PET-MAD-S 1.6 (machine-learned potential) predicts that wurtzite SiGe (P63mc) (at 2 GPa) has a volume of 21 Å³/atom. r2SCAN+D3(BJ)-ATM predicts that AtO₆RbSr₂ (R3̄) has an electron effective mass of 0.73 m_e. DFT-PBEsol predicts that Rh2NiSb (I4/mmm) has a bulk modulus of 221 GPa. DFT (r2SCAN) gives Au₂BaGa₂Mg (P3̄m1) a density of 8.402 g/cm³, a mean distance to the nearest neighbour of 2.814 Å, a lattice constant a of 4.497 Å, a lattice constant c of 7.841 Å and a mean distance from the Ga site to its 7 nearest neighbours of 2.802 Å. r2SCAN+D3(BJ)-ATM gives NaBiTi2O6 (P4mm) a volume of 12 Å³/atom. PET-MAD-S 1.6 (machine-learned potential) gives F₈KRb₃ (Immm) (remark: doubtful: the cell and its end members may not have kept one structure) an energy of mixing from RbF2 and KF2 in the I4/mmm structure of 3.581 meV/atom. DFT (r2SCAN) gives Mn₃Nb₂Ru₃TaTi₃ (Cmm2) a density of 9.437 g/cm³, a mean distance to the nearest neighbour of 2.627 Å, a lattice constant a of 4.328 Å, a lattice constant b of 12.99 Å, a lattice constant c of 6.125 Å and a mean distance from Nb to its 14 nearest neighbours of 2.834 Å. DFT (r2SCAN) predicts that PdRuSc₂ (P4/mmm) (cell parameters taken from Sc₂RuNi) has a resistivity times mean free path, ρλ (along c) of 14.67 10⁻¹⁶ Ω m².